Calculated properties

Compound, Symmetry, Functional, Result
Mn6SbO12, R-3, r2SCAN+U, average phonon frequency 360 cm⁻¹; Debye temperature from the first moment of the phonon density of states 691 K; largest phonon band gap 66 cm⁻¹; phonon zero-point energy EZP 67.0 meV atom⁻¹; specific heat cv at 298 K 0.564 J/g·K
tetragonal pentamolybdenum trisilicide, I4/mcm, r²SCAN, mean phonon frequency ⟨ω⟩ for Mo atoms 189 cm⁻¹; mean phonon frequency ⟨ω⟩ for Si atoms 339 cm⁻¹
calcium hexafluoroplatinate (CaPtF6), P-31c, r²SCAN, mean phonon frequency ⟨ω⟩ for Ca atoms 221 cm⁻¹; mean phonon frequency ⟨ω⟩ for Pt atoms 193 cm⁻¹; mean phonon frequency ⟨ω⟩ for F atoms 319 cm⁻¹
hexalithium uranate (Li6UO6), R-3m, r²SCAN, mean phonon frequency ⟨ω⟩ for Li atoms 432 cm⁻¹; mean phonon frequency ⟨ω⟩ for U atoms 165 cm⁻¹; mean phonon frequency ⟨ω⟩ for O atoms 400 cm⁻¹
CuWO3F2, P21/m, r²SCAN, mean phonon frequency ⟨ω⟩ for Cu atoms 210 cm⁻¹; mean phonon frequency ⟨ω⟩ for W atoms 209 cm⁻¹; mean phonon frequency ⟨ω⟩ for O atoms 484 cm⁻¹; mean phonon frequency ⟨ω⟩ for F atoms 303 cm⁻¹
AlB2-type manganese diboride, P6/mmm, r²SCAN, mean phonon frequency ⟨ω⟩ for Mn atoms 210 cm⁻¹; mean phonon frequency ⟨ω⟩ for B atoms 633 cm⁻¹
La2TeO6, P212121, r²SCAN, mean phonon frequency ⟨ω⟩ for La atoms 136 cm⁻¹; mean phonon frequency ⟨ω⟩ for Te atoms 256 cm⁻¹; mean phonon frequency ⟨ω⟩ for O atoms 415 cm⁻¹
In2Sn3S7, P21/m, r²SCAN, mean phonon frequency ⟨ω⟩ for In atoms 115 cm⁻¹; mean phonon frequency ⟨ω⟩ for Sn atoms 93 cm⁻¹; mean phonon frequency ⟨ω⟩ for S atoms 218 cm⁻¹
Y3MnAu5, R-3, r²SCAN, mean phonon frequency ⟨ω⟩ for Y atoms 129 cm⁻¹; mean phonon frequency ⟨ω⟩ for Mn atoms 147 cm⁻¹; mean phonon frequency ⟨ω⟩ for Au atoms 72 cm⁻¹
Ba4HfO6, R-3c, r²SCAN, mean phonon frequency ⟨ω⟩ for Ba atoms 101 cm⁻¹; mean phonon frequency ⟨ω⟩ for Hf atoms 153 cm⁻¹; mean phonon frequency ⟨ω⟩ for O atoms 326 cm⁻¹
CaGd2O4, Fd-3m, r²SCAN, mean phonon frequency ⟨ω⟩ for Ca atoms 214 cm⁻¹; mean phonon frequency ⟨ω⟩ for Gd atoms 139 cm⁻¹; mean phonon frequency ⟨ω⟩ for O atoms 369 cm⁻¹
KCdAu3(CN)6, P312, r²SCAN, mean phonon frequency ⟨ω⟩ for K atoms 117 cm⁻¹; mean phonon frequency ⟨ω⟩ for Cd atoms 111 cm⁻¹; mean phonon frequency ⟨ω⟩ for Au atoms 76 cm⁻¹; mean phonon frequency ⟨ω⟩ for C atoms 696 cm⁻¹; mean phonon frequency ⟨ω⟩ for N atoms 540 cm⁻¹